Calculations on an In atom (bonded to 6 O; 2.66 Å from the defect) at interstitial H (charge +1; as a hydroxyl; nearest metals Zn at 2.4 Å, Ga at 2.5 Å, In at 2.6 Å, In at 2.7 Å and In at 2.7 Å) in amorphous 2:1:1 indium-gallium-zinc oxide with LAK on r2SCAN geometries (remark: such values missed their lab check, which had only other elements; a learned potential made the glass) yield a ¹¹⁵In NMR quadrupolar coupling parameter C_Q of 202 MHz.
Calculations on the reaction O-H* + MoCl5 → O-MoCl4* + HCl on OH-terminated α-cristobalite SiO₂(101) (single silanols, 4.9 OH/nm²) (A = 1.63 nm², P = 10 Pa) with transition-state theory on HSE06-D3(BJ)//r2SCAN+rVV10 (remark: r2SCAN+rVV10 missed its lab check on sticking probabilities; a higher saddle may lie on the way; includes a surface proton's move) yield a log10 of the site-normalized net reaction rate in s⁻¹ at 150 °C, with competing channels neglected of 4.2, a log10 of the site-normalized net reaction rate in s⁻¹ at 250 °C, with competing channels neglected of 4.1, a log10 of the site-normalized net reaction rate in s⁻¹ at 350 °C, with competing channels neglected of 4.1 and a log10 of the site-normalized net reaction rate in s⁻¹ at 450 °C, with competing channels neglected of 4.1.
Calculations on the gas-phase electron-impact dissociative ionization TaOBr₂ + e⁻ → O⁺ + TaBr₂ + 2e⁻ with B2GP-PLYP-D3(BJ)//ωB97X-D3(BJ) (remark: not checked against measurements; a ground state's spin is unsure) yield a 0 K thermochemical limit for the reaction of 21.94 eV.
With HSE06 on r2SCAN geometries, we obtain for an O atom (bonded to 1 Ga and 2 Zn; 2.68 Å from the defect) at interstitial H (charge -1; as H on metal; nearest metals Ga at 1.6 Å, Zn at 2.5 Å, Ga at 2.7 Å, In at 2.9 Å and In at 3.3 Å) in amorphous 1:4:1 indium-gallium-zinc oxide (remark: such values missed their lab check; a learned potential made the glass; usually not the lowest form at this charge) a ¹⁷O NMR quadrupolar coupling parameter C_Q of 5.66 MHz.
With LAK on r2SCAN geometries, we obtain for an O atom (bonded to 1 Ga and 2 Zn; 2.94 Å from the defect) at an O vacancy holding one H (charge -1; as H on metal; the missing O was bonded to 2 In and 1 Ga; nearest metals Ga at 2.0 Å, In at 2.6 Å, In at 2.9 Å, Ga at 2.9 Å and Zn at 3.3 Å) in amorphous InGaZnO4 of low density (5.53 g/cm³) (remark: such values missed their lab check; a learned potential made the glass; metals trap two of the electrons, and in HSE06 such forms are almost never as stable as charge +1; the sign means little, as η is near 1) a ¹⁷O NMR quadrupolar coupling parameter C_Q of -3.40 MHz.
With DFT-r2SCAN, we obtain for an In atom (bonded to 5 O; 2.68 Å from the defect) at an O vacancy holding two H (charge +2; as one H on metal and a hydroxyl; the missing O was bonded to 4 In; nearest metals In at 2.1 Å, In at 2.3 Å, In at 2.6 Å, In at 2.6 Å and In at 3.3 Å) in amorphous In-Ga-Zn oxide (In:Ga:Zn = 4:2:3) (remark: not checked against measurements; a learned potential made the glass; without the cell's charged background, about 0.2 eV higher per unit of positive charge; with the core hole its sign may differ) an initial-state In 1s core-level shift (CLS) from the mean In binding energy in the defect-free film of -0.11 eV and an initial-state indium 1s core-electron binding energy minus that of the same atom without the defect of 0.30 eV.
With PW6B95-D3(BJ)//ωB97X-D3(BJ), we obtain for the precursor complex for gas-phase conversion of WCl₅ and Si(NH₂)₄ into W(NH₂)Cl₄ and SiCl(NH₂)₃ (doublet; second reactant: a molecular model of an amino group; surface modeled: silicon nitride) (remark: not checked against measurements; strong spin-orbit coupling is left out) an enthalpy at 298 K with respect to the infinitely separated reactants of -126.1 kJ/mol.
Calculations on the reaction Si-N + H2 → Si-H + H-N of one molecule with one Si-N bond in Si₃N₄ in the amorphous state (one representative bond, d(Si–N) = 1.74 Å, forming ∠Si–N–Si = 93° and 145°, attacked Si bound to 4 N, leaving N to 3 Si) with r2SCAN+rVV10 (remark: this method missed its lab check on reaction energies; a learned potential made the glass; the attacked bond doesn't fully break) yield an energy change on reaction, starting from the free gas and the gas-free glass (negative when favoured) of 1.13 eV.
Calculations on an In atom (with a share of the trapped electrons; neighbours O at 2.09, 2.16, 2.26 and 2.30 Å; nearest metal Ga at 2.59 Å; 3.62 Å from the defect) at an O vacancy holding one H (charge -1; as H on metal; the missing O was bonded to 2 Ga and 1 Zn; nearest metals Zn at 1.7 Å, Ga at 1.8 Å, Ga at 2.6 Å, Zn at 2.9 Å and In at 3.2 Å) in amorphous 2:1:2 indium-gallium-zinc oxide with HSE06 on r2SCAN geometries (remark: such values missed their lab check, which had only other elements; a learned potential made the glass; it may ionize in a larger cell; metals trap two of the electrons, and in HSE06 such forms are almost never as stable as charge +1; includes a lasting rearrangement of the glass) yield a ¹¹⁵In NMR quadrupolar coupling parameter C_Q of 202 MHz and an electric field gradient asymmetry parameter of 0.43.
Calculations on an In atom (with a share of the trapped electrons; neighbours O at 2.08, 2.10 and 2.10 Å; nearest metal In at 2.83 Å; 3.16 Å from the defect) at an O vacancy holding one H (charge -1; as H on metal; the missing O was bonded to 2 In and 1 Ga; nearest metals Ga at 1.7 Å, In at 2.3 Å, In at 2.4 Å, Ga at 3.1 Å and In at 3.2 Å) in amorphous In-Ga oxide (In:Ga = 1:1) with DFT-r2SCAN (remark: a learned potential made the glass; metals trap two of the electrons, and in HSE06 such forms are almost never as stable as charge +1) yield a change in atomic-sphere s occupancy Δns (same atom, with the defect minus without) of 0.12.
Calculations on the reaction O-H* + HfCl4 → O-HfCl3* + HCl on amorphous Si2N2O with 1.7 NH2, 3.4 OH and 3.4 NH per nm² (1.18 nm² cell, gas at 10 Pa) with transition-state theory on optB88-vdW//r2SCAN+rVV10 (remark: not checked against measurements; its edge-sharing tetrahedra may be unusually reactive; one patch of a glass that a learned potential made; the adsorbed by-product has given its proton to another atom; the slab has a lower form) yield an Arrhenius-form activation energy for release of the gaseous product from the surface at 250 °C of 0.57 eV and a log10 of the desorption rate constant of the gaseous product in s⁻¹ at 250 °C of 10.7.
With DFT-r2SCAN, we obtain for polar orthorhombic ZrO₂ (space group 29) with cation-site Cr at 6.25% and compensating O vacancies on 1.56% of the O sublattice (zero pressure, single Zr₃₀Cr₂O₆₃ SQS realization, uniform (no nucleation or domain walls) switching via Pbcm with through-plane O displacement past the cations) (remark: the same calculation in r2SCAN+rVV10 missed its lab check; real films switch at far lower fields) an intrinsic switching field from the maximum slope of the energy path, forward of 17.6 MV/cm and an intrinsic Ec from the steepest slope of the path (backward) of 17.8 MV/cm.
With DFT-PBEsol, we obtain for wurtzite AlN with Be on 16.7% of the cation sites and Si on 16.7% of the cation sites (stress-free, one quasi-random Al32Be8Si8N48 cell) (remark: not checked against measurements) a unit-cell edge length a of 3.045 Å and a unit-cell dimension along the c axis of 4.879 Å.
With r2SCAN+rVV10, we obtain for the (100) surface of non-polar orthorhombic (Pbcn) HfO2 (with water at a chemical potential of -1.5 eV from a free molecule's energy at 0 K, lowest termination found) (remark: not checked against measurements) a water coverage of 6.7 H2O per nm².
Calculations on the aqueous cleavage of the Ge-H bond of GeH(GeH3)2-H (a cluster model of germanium) by HF2⁻ with NH4⁺ (explicit solvation by 3 extra waters, 1 molar etchant in preassociated form, direct channel, not via an adduct) with ωB97M-V/C-PCM//B3LYP-D4 (remark: this method missed its lab check; ωB97M-V's barriers for Ge and SiGe are far above those from measured etch rates) yield a Δ‡G at 25 °C (greatest increase from the reactants or any preceding local minimum) of 146.0 kJ/mol and a decadic logarithm of the Eyring–Polanyi rate per bond in s⁻¹ at 25 °C with the pre-formed etchant complex at 1 mol dm⁻³ of -12.8.
Calculations on a surface O atom (bonded to H and 2 Al, and to Hf of the adsorbate; donating an H bond to O; 1.3 Å below the adsorbate-free surface's top heavy atom) beside intact adsorbed HfBr4 on amorphous Al2O3 with 7.2 OH per nm² (coverage 0.90 per nm²) with r2SCAN on r2SCAN+rVV10 geometries (remark: one small patch, and a learned potential made the glass; the surface is metastable, as it has a lower form; a bond of the surface opens) yield a Bader charge on O in the ground state of -1.55 e and a QTAIM charge of O in the presence of the core hole, including the hole's charge of -0.95 e.